DFT results

1. LaSi₂NbO₈ (space group I4̄m2): LDA theoretical width of the largest electronic gap close to E_F 2.338 eV, theoretical highest occupied to lowest unoccupied eigenvalue gap 2.338 eV
2. Cs₃P₂Cl₉ (space group P3̄m1), neutral missing P atom (v_P), periodic cell with 28 atoms: r2SCAN (remark: doubtful: the moment doesn't fit the electron count, so bands are partly filled on this k-mesh) theoretical width of the largest electronic gap close to E_F 2.281 eV, theoretical highest occupied to lowest unoccupied eigenvalue gap 0.000 eV